Calculated properties

At the r2SCAN+rVV10 level, the bixbyite-type Sc2O3(110)–Tl(0001) interface shows an equilibrium interface separation deq of 2.48 angstrom. According to r2SCAN+rVV10, the matlockite-type BiOCl(001)–Fe(110) interface has an equilibrium interface separation deq of 2.19 angstrom. According to r2SCAN+rVV10, the fluorite-type NiSi2(110)–TiAl(101) interface has an equilibrium interface separation deq of 2.12 angstrom. At the r2SCAN+rVV10 level, the orthorhombic perovskite-type YAlO3(001)–Tl(0001) interface shows an equilibrium interface separation deq of 2.46 angstrom. According to r2SCAN+rVV10, the HfO2(111) (baddeleyite type)–Ta(110) interface has an equilibrium interface separation deq of 1.37 angstrom. According to r2SCAN+rVV10, the zircon-type ZrSiO4(100)–Ir(111) interface has an equilibrium interface separation deq of 2.00 angstrom. At the r2SCAN+rVV10 level, the TaN(001) (rock salt type)–Ir(111) interface shows an equilibrium interface separation deq of 2.20 angstrom. According to r2SCAN+rVV10, the B-type pentoxide-type Nb2O5(111)–Zn(0001) interface has an equilibrium interface separation deq of 2.30 angstrom. At the r2SCAN+rVV10 level, the BN(0001) (layered boron nitride type)–Ir(111) interface shows an equilibrium interface separation deq of 3.28 angstrom. According to r2SCAN+rVV10, W(110) on HfO2(001) (tetragonal zirconia structure) has an equilibrium interface separation deq of 1.71 angstrom. According to r2SCAN+rVV10, Sb(0001) on Ti-ended Ti2AlC(0001) (211 MAX structure) has an equilibrium interface separation deq of 2.24 angstrom. At the r2SCAN+rVV10 level, the rock salt-type BaO(001)–Co(0001) interface shows an equilibrium interface separation deq of 2.56 angstrom.